Simulation summary

According to r²SCAN, tetragonal SrCaO₂ (space group P4/mmm, No. 123) has a volume of 15.6 Å³/atom.
At the r²SCAN level, tetragonal Fe₃Co₂Ir₃(104) (space group P4/mmm, No. 123) shows a surface energy of 2.38 J/m2.
At the Meep, on r²SCAN level, orthorhombic FePdP (space group Pnma, No. 62) shows a wire-grid extinction ratio at 193 nm of 27.6 dB and a wire-grid transmittance at 193 nm of 28 %.
According to r²SCAN+rVV10, orthorhombic AgGa₃ (space group Pmm2, No. 25) has a shear modulus of 22 GPa and a Young's modulus of 59 GPa.
According to r²SCAN, TaSbO4 (space group C2/c) has a formation energy of -2.30 eV/atom.
At the r²SCAN level, monoclinic Ag₃Cd₂In (space group P2/c, No. 13) shows a bulk modulus of 81 GPa.
According to Meep, on r²SCAN with the gap of HSE06, rhombohedral Zr₂Ru₃SbAs (space group R3m, No. 160) (gap: HSE06, wavelength: 365, period: 100, width: 30, height: 150) has a wire-grid extinction ratio at 365 nm of 52.7 dB and a wire-grid transmittance at 365 nm of 59 %.
According to r²SCAN with the coupling to phonons, Si2B (space group I41/amd) (spin-orbit: if heavy) has a Sommerfeld coefficient γ in r2SCAN, with any correction for spin-orbit coupling of 2.18 mJ/(mol K²).